| crystal | system | theory | remark | electric quadrupole coupling constant C_Q of the ²H nucleus [MHz] | asymmetry η_Q of the quadrupole coupling tensor |
|---|---|---|---|---|---|
| a-InGaZnO (In:Ga:Zn = 4:1:1) | H atom (neighbours Zn at 1.69 Å (which has 4 O), In at 1.80 Å (5 O); nearest O at 2.62 and 2.81 Å) at interstitial H (charge -1; as H on metal; nearest metals Zn at 1.7 Å, In at 1.8 Å, Ga at 2.8 Å, In at 3.3 Å and In at 3.4 Å) | HSE06 on r²SCAN geometries | such values missed their lab check, which had only other elements; a learned potential made the glass; usually not the lowest form at this charge | 0.067 | 0.40 |
| a-InGaO (In:Ga = 1:1) | H atom (neighbours Ga at 1.54 Å (which has 3 O); nearest O at 2.29 and 2.57 Å) at an O vacancy with one H 3.7 Å away (charge -1; as H on metal; the missing O was bonded to 1 In and 2 Ga; the metals nearest to the vacant site are In at 1.5 Å, In at 2.0 Å, In at 2.4 Å, In at 3.3 Å and Ga at 3.3 Å) | HSE06 on r²SCAN geometries | such values missed their lab check, which had only other elements; a learned potential made the glass; it may ionize in a larger cell; metals trap two of the electrons, and in HSE06 such forms are almost never as stable as charge +1 | 0.078 | 0.09 |
| a-InGaZnO (In:Ga:Zn = 1:1:2) | H atom (neighbours Ga at 1.69 Å (which has 4 O), Zn at 1.72 Å (2 O); nearest O at 2.44 and 2.51 Å) at an O vacancy with one H 2.4 Å away (charge -1; as H on metal; the missing O was bonded to 1 In, 1 Ga and 2 Zn; the metals nearest to the vacant site are Zn at 1.5 Å, Zn at 1.6 Å, In at 2.0 Å, Ga at 3.0 Å and Ga at 3.6 Å) | r2SCAN | such values missed their lab check, which had only other elements; a learned potential made the glass; it may ionize in a larger cell; metals trap two of the electrons, and in HSE06 such forms are almost never as stable as charge +1; includes a lasting rearrangement of the glass | 0.070 | 0.21 |
| a-InGaZnO (In:Ga:Zn = 1:4:1) | H atom (neighbours Ga at 1.70 Å (which has 4 O), Zn at 1.84 Å (3 O); nearest O at 2.56 and 2.72 Å) at an O vacancy holding one H (charge +1; as H on metal; the missing O was bonded to 1 In, 1 Ga and 1 Zn; nearest metals Ga at 2.1 Å, Zn at 2.1 Å, In at 2.7 Å, Ga at 2.7 Å and Zn at 3.1 Å) | HSE06 on r²SCAN geometries | such values missed their lab check, which had only other elements; a learned potential made the glass | 0.070 | 0.07 |
| a-InZnO (In:Zn = 2:1) | H atom (of a hydroxyl; nearest O at 0.975 and 2.02 Å; its O has Zn at 1.96 Å (which has 4 O), In at 2.30 Å (6 O), In at 2.30 Å (5 O)) at interstitial H (charge +1; as a hydroxyl; nearest metals In at 2.6 Å, Zn at 2.6 Å, In at 2.7 Å, In at 2.7 Å and In at 3.0 Å) | r2SCAN | such values missed their lab check, which had only other elements; a learned potential made the glass; includes a lasting rearrangement of the glass | 0.266 | 0.04 |
| a-InGaO (In:Ga = 3:1) | H atom (neighbours Ga at 1.65 Å (which has 4 O), In at 1.81 Å (5 O); nearest O at 2.44 and 2.47 Å; H at 2.08 Å) at an O vacancy holding two H (charge 0; as two H on metals; the missing O was bonded to 3 In and 1 Ga; nearest metals Ga at 2.1 Å, In at 2.2 Å, In at 2.2 Å, In at 2.3 Å and In at 3.6 Å) | LAK on r²SCAN geometries | such values missed their lab check, which had only other elements; a learned potential made the glass | 0.084 | 0.31 |
| a-GaZnO (Ga:Zn = 5:1) | H atom (neighbours Ga at 1.55 Å (which has 4 O); nearest O at 2.35 and 2.44 Å) at interstitial H (charge -1; as H on metal; nearest metals Ga at 1.6 Å, Ga at 2.3 Å, Ga at 2.6 Å, Ga at 3.0 Å and Ga at 3.2 Å) | HSE06 on r²SCAN geometries | such values missed their lab check, which had only other elements; a learned potential made the glass; usually not the lowest form at this charge | 0.078 | 0.19 |
| amorphous Ga-Zn oxide (Ga:Zn = 1:5) | H atom (of a hydroxyl; nearest O at 0.971 and 1.92 Å; its O has Zn at 1.97 Å (which has 4 O), Zn at 1.98 Å (4 O), Zn at 2.46 Å (5 O)) at interstitial H (charge +1; as a hydroxyl; nearest metals Zn at 2.3 Å, Zn at 2.3 Å, Zn at 2.5 Å, Zn at 2.6 Å and Zn at 2.6 Å) | HSE06 on r²SCAN geometries | such values missed their lab check, which had only other elements; a learned potential made the glass | 0.277 | 0.06 |
| a-GaZnO (Ga:Zn = 1:2) | H atom (of a hydroxyl; nearest O at 0.968 and 2.71 Å; its O has Zn at 2.06 Å (which has 4 O), Zn at 2.08 Å (4 O), Zn at 2.08 Å (4 O)) at interstitial H (charge -1; as a hydroxyl; nearest metals Zn at 2.4 Å, Zn at 2.6 Å, Zn at 2.6 Å, Zn at 2.6 Å and Zn at 2.7 Å) | LAK on r²SCAN geometries | such values missed their lab check, which had only other elements; a learned potential made the glass; metals trap two of the electrons, and in HSE06 such forms are almost never as stable as charge +1; includes a lasting rearrangement of the glass | 0.294 | 0.04 |
| a-InZnO (In:Zn = 5:1) | H atom (neighbours In at 1.90 Å (which has 5 O), In at 1.91 Å (4 O); nearest O at 2.42 and 2.70 Å) at an O vacancy holding one H (charge +1; as H on metal; the missing O was bonded to 4 In; nearest metals In at 2.0 Å, In at 2.3 Å, In at 2.5 Å, In at 2.9 Å and Zn at 3.4 Å) | LAK on r²SCAN geometries | such values missed their lab check, which had only other elements; a learned potential made the glass | 0.042 | 0.78 |
| amorphous Ga2O3 (a-Ga2O3) | H atom (neighbours Ga at 1.62 Å (which has 3 O), Ga at 1.92 Å (4 O); nearest O at 2.38 and 2.64 Å) at an O vacancy holding one H (charge +1; as H on metal; the missing O was bonded to 3 Ga; nearest metals Ga at 1.9 Å, Ga at 2.0 Å, Ga at 2.4 Å, Ga at 2.8 Å and Ga at 3.6 Å) | HSE06 on r²SCAN geometries | such values missed their lab check, which had only other elements; a learned potential made the glass | 0.073 | 0.26 |
| a-InGaZnO (In:Ga:Zn = 3:2:1) | H atom (of a hydroxyl; nearest O at 0.965 and 2.20 Å; its O has Zn at 2.01 Å (which has 5 O), Zn at 2.09 Å (6 O), Zn at 2.40 Å (6 O)) at interstitial H (charge -1; as a hydroxyl; nearest metals Zn at 2.4 Å, Zn at 2.6 Å, Ga at 2.7 Å, In at 2.7 Å and In at 3.0 Å) | HSE06 on r²SCAN geometries | such values missed their lab check, which had only other elements; a learned potential made the glass; metals trap two of the electrons, and in HSE06 such forms are almost never as stable as charge +1; includes a lasting rearrangement of the glass | 0.299 | 0.04 |
| amorphous In-Zn oxide (In:Zn = 1:5) | H atom (neighbours Zn at 1.63 Å (which has 3 O), In at 1.88 Å (5 O), Zn at 2.19 Å (4 O); nearest O at 2.56 and 2.62 Å) at interstitial H (charge -1; as H on metal; nearest metals Zn at 1.6 Å, In at 1.9 Å, Zn at 2.2 Å, Zn at 3.1 Å and In at 3.2 Å) | LAK on r²SCAN geometries | such values missed their lab check, which had only other elements; a learned potential made the glass; usually not the lowest form at this charge; includes a lasting rearrangement of the glass | 0.079 | 0.30 |
| a-InGaO (In:Ga = 1:2) | H atom (neighbours In at 1.85 Å (which has 5 O), In at 1.97 Å (6 O); nearest O at 2.45 and 2.48 Å) at interstitial H (charge -1; as H on metal; nearest metals In at 1.8 Å, In at 2.0 Å, Ga at 2.7 Å, Ga at 2.9 Å and Ga at 3.0 Å) | r2SCAN | such values missed their lab check, which had only other elements; a learned potential made the glass; usually not the lowest form at this charge | 0.044 | 0.57 |
| amorphous In-Ga oxide (In:Ga = 2:1) | H atom (neighbours In at 1.88 Å (which has 5 O), In at 2.07 Å (5 O); nearest O at 2.55 and 2.58 Å) at an O vacancy holding one H (charge -1; as H on metal; the missing O was bonded to 4 In; nearest metals In at 2.1 Å, In at 2.2 Å, In at 2.3 Å, In at 2.4 Å and Ga at 2.7 Å) | LAK on r²SCAN geometries | such values missed their lab check, which had only other elements; a learned potential made the glass; it may ionize in a larger cell; metals trap two of the electrons, and in HSE06 such forms are almost never as stable as charge +1; the sign means little, as η is near 1 | 0.033 | 0.96 |
| a-InGaZnO (In:Ga:Zn = 5:1:6) | H atom (of a hydroxyl; nearest O at 0.981 and 1.87 Å; its O has Zn at 2.02 Å (which has 4 O), Zn at 2.04 Å (5 O), In at 2.42 Å (5 O)) at interstitial H (charge -1; as a hydroxyl; nearest metals Zn at 2.3 Å, Zn at 2.6 Å, In at 2.7 Å, In at 2.9 Å and In at 2.9 Å) | r2SCAN | such values missed their lab check, which had only other elements; a learned potential made the glass; it may ionize in a larger cell; metals trap two of the electrons, and in HSE06 such forms are almost never as stable as charge +1; includes a lasting rearrangement of the glass | 0.247 | 0.07 |
| a-GaZnO (Ga:Zn = 2:1) | H atom (neighbours Zn at 1.75 Å (which has 3 O), Ga at 1.76 Å (3 O); nearest O at 2.45 and 2.50 Å) at an O vacancy with one H 3.0 Å away (charge -1; as H on metal; the missing O was bonded to 2 Ga and 2 Zn; the metals nearest to the vacant site are Ga at 1.1 Å, Ga at 1.7 Å, Zn at 2.5 Å, Ga at 3.2 Å and Zn at 3.4 Å) | r2SCAN | such values missed their lab check, which had only other elements; a learned potential made the glass; metals trap two of the electrons; includes a lasting rearrangement of the glass | 0.049 | 0.58 |
| a-InGaZnO (In:Ga:Zn = 2:3:1) | H atom (neighbours Ga at 1.56 Å (which has 3 O); nearest O at 2.25 and 2.35 Å) at interstitial H (charge -1; as H on metal; nearest metals Ga at 1.6 Å, Ga at 2.3 Å, Ga at 2.5 Å, Ga at 2.7 Å and Ga at 3.0 Å) | HSE06 on r²SCAN geometries | such values missed their lab check, which had only other elements; a learned potential made the glass; usually not the lowest form at this charge | 0.077 | 0.17 |
| a-InGaZnO (In:Ga:Zn = 2:1:2) | H atom (neighbours In at 1.83 Å (which has 5 O), In at 2.22 Å (5 O); nearest O at 2.49 and 2.52 Å) at interstitial H (charge -1; as H on metal; nearest metals In at 1.8 Å, In at 2.2 Å, Ga at 2.7 Å, Zn at 2.8 Å and Ga at 2.9 Å) | HSE06 on r²SCAN geometries | such values missed their lab check, which had only other elements; a learned potential made the glass; usually not the lowest form at this charge | 0.044 | 0.29 |
| a-InZnO (In:Zn = 1:2) | H atom (neighbours Zn at 1.81 Å (which has 4 O), In at 1.90 Å (4 O); nearest O at 2.54 and 2.59 Å) at an O vacancy with one H 4.2 Å away (charge -1; as H on metal; the missing O was bonded to 2 In and 2 Zn; the metals nearest to the vacant site are In at 1.6 Å, Zn at 2.0 Å, Zn at 2.5 Å, In at 3.1 Å and Zn at 3.3 Å) | r2SCAN | such values missed their lab check, which had only other elements; a learned potential made the glass; it may ionize in a larger cell; metals trap two of the electrons, and in HSE06 such forms are almost never as stable as charge +1; the sign means little, as η is near 1 | 0.029 | 0.91 |
| a-InGaZnO (In:Ga:Zn = 2:1:3) | H atom (neighbours Zn at 1.67 Å (which has 3 O), Zn at 1.69 Å (4 O); nearest O at 2.57 and 2.69 Å) at interstitial H (charge -1; as H on metal; nearest metals Zn at 1.7 Å, Zn at 1.7 Å, Zn at 2.5 Å, Zn at 2.7 Å and In at 3.0 Å) | HSE06 on r²SCAN geometries | such values missed their lab check, which had only other elements; a learned potential made the glass; usually not the lowest form at this charge; includes a lasting rearrangement of the glass; the sign means little, as η is near 1 | 0.047 | 0.90 |
| a-InGaZnO (In:Ga:Zn = 3:1:2) | H atom (neighbours Ga at 1.64 Å (which has 4 O), In at 2.16 Å (5 O); nearest O at 2.42 and 2.56 Å) at an O vacancy with one H 2.0 Å away (charge -1; as H on metal; the missing O was bonded to 3 In; the metals nearest to the vacant site are In at 1.7 Å, In at 1.7 Å, In at 2.2 Å, Ga at 3.6 Å and Ga at 3.6 Å) | r2SCAN | such values missed their lab check, which had only other elements; a learned potential made the glass; metals trap two of the electrons, and in HSE06 such forms are almost never as stable as charge +1 | 0.056 | 0.35 |
| a-InGaZnO (In:Ga:Zn = 2:1:1) | H atom (of a hydroxyl; nearest O at 0.975 and 1.91 Å; its O has Ga at 2.12 Å (which has 5 O), In at 2.15 Å (5 O), In at 2.27 Å (6 O)) at interstitial H (charge -1; as a hydroxyl; nearest metals In at 2.4 Å, Ga at 2.5 Å, In at 2.8 Å, In at 2.8 Å and In at 3.2 Å) | HSE06 on r²SCAN geometries | such values missed their lab check, which had only other elements; a learned potential made the glass; it may ionize in a larger cell; metals trap two of the electrons, and in HSE06 such forms are almost never as stable as charge +1; includes a lasting rearrangement of the glass | 0.267 | 0.03 |
| amorphous In2O3 | H atom (neighbours In at 1.88 Å (which has 4 O), In at 2.04 Å (5 O); nearest O at 2.52 and 2.69 Å) at an O vacancy holding two H (charge +2; as one H on metal and a hydroxyl; the missing O was bonded to 3 In; nearest metals In at 2.2 Å, In at 2.3 Å, In at 2.4 Å, In at 3.2 Å and In at 3.2 Å) | r2SCAN | such values missed their lab check, which had only other elements; a learned potential made the glass | 0.046 | 0.32 |